Simulation summary

* tetragonal Hg₄ZnS₅ (space group I4̄m2): PBEsol E_f -0.30 eV/atom
* Sr2Au2Bi (space group P4/mbm): optB88-vdW (remark: doubtful: it includes the strain energy of another functional's geometry) E_f -0.84 eV/atom
* tetragonal Ta₂Ir₂Au (space group P4/mbm): vdW-DF3-opt2 (remark: doubtful: it includes the strain energy of another functional's geometry) E_f -0.40 eV/atom
* trigonal BaMgAsH (space group P3m1): HSE06 E_f -0.94 eV/atom
* orthorhombic Sr₂PdAuIn₄ (space group Amm2): r2SCAN+SOC (remark: doubtful: it includes the strain energy of another functional's geometry) E_f -0.67 eV/atom
* orthorhombic Cu₂O₃ (space group Fdd2): PBEsol E_f -0.45 eV/atom
* tetragonal WRh₈ (space group I4/mmm): PBEsol E_f -0.15 eV/atom
* rhombohedral Cs₃Ag₃AsP (space group R3m): PET-OMat-S+D3(BJ) (machine-learned potential) E_f -0.30 eV/atom
* Hf3Ti3Ge2Si (space group P-62m): optB86b-vdW (remark: doubtful: it includes the strain energy of another functional's geometry) E_f -0.75 eV/atom
* monoclinic VPt₂S₃Se₃ (space group Cm): rev-vdW-DF2 E_f -0.51 eV/atom
* triclinic Cd₃Hg₂STe₄ (space group P1): r2SCAN E_f -0.44 eV/atom
* tetragonal Ti₃GaN (space group P4/mbm): HSE06 (remark: doubtful: it includes the strain energy of another functional's geometry) E_f -1.06 eV/atom
* monoclinic Bi₃SeS₃ (space group P2₁/m): HSE06 (remark: doubtful: it includes the strain energy of another functional's geometry) E_f -0.23 eV/atom
* trigonal NiAl₅ (space group P3̄m1): r2SCAN E_f -0.15 eV/atom
* rhombohedral BaSr₂La₄O₉ (space group R3): PBEsol E_f -3.15 eV/atom
* HfZrIn2N4 (space group Imma): BEEF-vdW (remark: doubtful: it includes the strain energy of another functional's geometry) E_f -0.58 eV/atom